| compound | symmetry | system | functional | remark | result |
|---|---|---|---|---|---|
| Yb$_{2}$MgRuO$_{6}$ | R$\bar{3}$ | Mössbauer signal from 99Ru nuclei | r2SCAN | - | isomer shift at Ru nuclei with respect to a metallic Ru absorber -0.04 mm/s; Mössbauer quadrupole coupling of ruthenium -0.65 mm/s; ruthenium electric field gradient (V$_{zz}$) -8.40 ×10²¹ V/m²; electric field gradient asymmetry η at the ruthenium nucleus 0.04 |
| La$_{2}$Rh$_{2}$Zn$_{3}$ | C2/m | - | r2SCAN | - | La 5d partial density of states at the Fermi level per eV per La atom 0.62; La 4f partial density of states at the Fermi level per eV per La atom 0.078; Rh 4d partial density of states at the Fermi level per eV per Rh atom 0.34; Zn 3d partial density of states at the Fermi level per eV per Zn atom 0.009 |
| Y$_{6}$NiS$_{5}$ | C2/m | - | r2SCAN | - | mean atoms-in-molecules (AIM) charge on Y 1.73 e; mean atoms-in-molecules (AIM) charge on Ni -2.31 e; mean atoms-in-molecules (AIM) charge on S -1.61 e |
| Co(OH)Cl | P6$_{3}$mc | - | r²SCAN+U+rVV10 | - | in-plane (ab) electron effective mass 24 mₑ |
| LaAuZn$_{2}$Ge | I4mm | - | r2SCAN | - | absorptive part of the interband relative permittivity at 0.5 eV 25; absorptive part of the interband relative permittivity at 0.75 eV 22; absorptive part of the interband relative permittivity at 1 eV 15; absorptive part of the interband relative permittivity at 1.25 eV 16; absorptive part of the interband relative permittivity at 1.5 eV 25; absorptive part of the interband relative permittivity at 2 eV 23 |
| LaS2 | Pnma | - | r2SCAN | - | electron effective mass m$_{n}$* (density of states) 0.45 mₑ; effective density of states in the conduction band at room temperature 7.6e+18 cm^-3; energy separation to the next conduction band 0.31 eV; hole effective mass m$_{p}$* 0.80 mₑ; m$_{h}$* (DOS) 2.6 mₑ; effective density of states at the valence band edge at room temperature 1.1e+20 cm^-3 |
| UOs$_{2}$Si$_{2}$ | I4/mmm | - | r2SCAN | - | mean Bader basin volume V$_{Bader}$ of U 19.4 Å³; mean Bader basin volume V$_{Bader}$ of Os 20.4 Å³; mean Bader basin volume V$_{Bader}$ of Si 11.6 Å³ |
| Na$_{2}$BaPu$_{2}$O$_{7}$ | I4/mmm | - | r2SCAN | - | m$_{h}$* (ab plane) 2.8 mₑ; hole effective mass along [001] 13 mₑ |
| Dy$_{2}$FeGa$_{8}$ | P4/mmm | - | r2SCAN | - | mean Bader basin volume V$_{Bader}$ of Dy 16.1 Å³; mean Bader basin volume V$_{Bader}$ of Fe 13.6 Å³; mean Bader basin volume V$_{Bader}$ of Ga 18.8 Å³ |
| LiSc(CO$_{3}$)$_{2}$ | R$\bar{3}$ | - | r²SCAN+SOC | - | energy separation of the spin-split valence bands 0.00 meV; linear-in-k valence-band spin-splitting parameter 0.00 eV Å; conduction-band spin splitting 0.00 meV; SOC-induced spin-splitting parameter α (conduction band) 0.00 eV Å |
| ordered In$_{0.5}$Al$_{0.5}$Sb | P$\bar{4}$m2 | - | HSE06 | - | calculated electronic band gap 1.27 eV |
| Zr$_{2}$RhIr$_{3}$Si$_{4}$ | P$\bar{4}$m2 | - | r2SCAN | - | DOS at E$_{F}$ with SOC 0.50 per eV per atom; E$_{coh}$ (SOC) 6.42 eV atom⁻¹ |
| Rb3Ho(AsO4)2 | P-3m1 | - | HSE06 | 4f levels left out | calculated smallest valence-to-conduction band separation at the same k-point 5.85 eV |
| K$_{3}$IBr$_{2}$ | P$\bar{3}$m1 | - | r²SCAN+rVV10 | - | E$_{f}$ -1.88 eV atom⁻¹ |
| P$_{15}$H | P$\bar{1}$ | - | r²SCAN+rVV10 | - | energy above hull (E$_{hull}$) 0.0 meV per atom; atomization energy per atom 3.48 eV atom⁻¹; mass density 2.35 g/cm³ |
| Ta$_{7}$Mo | C2/m | - | r2SCAN | - | Ta 5d partial density of states at the Fermi level per eV per Ta atom 0.90; Mo 4d partial density of states at the Fermi level per eV per Mo atom 0.56 |
| Ra3Yb4O9 | R32 | - | r2SCAN | - | volume 16.8 A^3/atom |
| KThReN$_{4}$ | P2$_{1}$/m | - | r2SCAN | - | E$_{f}$ -0.90 eV atom⁻¹ |
| Rb$_{2}$TeI$_{2}$Br$_{4}$ | I4/m | - | HSE06 | - | calculated electronic band gap 2.22 eV |
| LaNi$_{2}$Al | P6$_{3}$/mmc | - | r2SCAN | - | absorptive part of the interband relative permittivity at 3 eV 11; absorptive part of the interband relative permittivity at 5 eV 6.4 |
| hexagonal elpasolite Cs$_{2}$NaCrF$_{6}$ | - | - | r²SCAN+U | - | in-plane (ab) electron effective mass 9.7 mₑ |
| Ba$_{3}$Mg$_{2}$Zn$_{4}$ | C2/m | - | r2SCAN | - | compression modulus 25 GPa |
| Ca5Pt2 | C2/c | - | r2SCAN | - | elastic modulus c$_{46}$ -1.2 GPa |
| C$_{5}$H$_{8}$N$_{2}$S | Cmcm | - | r²SCAN+rVV10 | - | nitrogen electric field gradient (V$_{zz}$) -6.25 ×10²¹ V/m²; electric field gradient asymmetry η at the nitrogen nucleus 0.04; absolute value of eQV_zz/h at the nitrogen nucleus 3.09 MHz; highest ν$_{NQR}$(N) 2.34 MHz; sulfur electric field gradient (V$_{zz}$) 21.8 ×10²¹ V/m²; electric field gradient asymmetry η at the sulfur nucleus 0.43 |
| Ba$_{4}$Bi$_{3}$CuO$_{12}$ | I4/mmm | - | r²SCAN+U | - | magnetic moment 0.02 μB/atom |
| MoPt$_{2}$GeSi$_{2}$ | Pmc2$_{1}$ | - | r2SCAN | - | color coordinate L* 73; colour parameter a* 2; CIELAB yellow-blue coordinate b* -1; chroma (C*$_{ab}$) 2 |
| V$_{6}$CoPt | Pm$\bar{3}$ | - | r2SCAN | - | C$_{abs}$/V of a small sphere in water (400–700 nm) 10 μm²/μm³; C$_{abs}$/V of a small sphere in water (700–1350 nm) 2.5 μm²/μm³ |
| LiCuIn2Te4 | I-4 | - | r²SCAN+rVV10 | - | electron effective mass m$_{n}$* (density of states) 0.13 mₑ; effective density of states in the conduction band at room temperature 1.2e+18 cm^-3; energy separation to the next conduction band 0.77 eV; hole effective mass m$_{p}$* 0.64 mₑ; m$_{h}$* (DOS) 1.9 mₑ; effective density of states at the valence band edge at room temperature 6.7e+19 cm^-3 |
| KBiPdCl$_{6}$ | P312 | - | r²SCAN+rVV10 | - | m$_{h}$* (ab plane) 16 mₑ; hole effective mass along [001] 24 mₑ |
| magnesium oxide | R$\bar{3}$m | - | r2SCAN | - | in-plane (ab) electron effective mass 0.38 mₑ; electron effective mass along [001] 1.3 mₑ |
| YCu$_{2}$Al | Fm$\bar{3}$m | - | r2SCAN | - | color coordinate L* 74; colour parameter a* 0.00; CIELAB yellow-blue coordinate b* 2; chroma (C*$_{ab}$) 2 |
| Bi2CoSnO6 | P21/c | - | r²SCAN+U | - | E$_{f}$ -1.49 eV atom⁻¹ |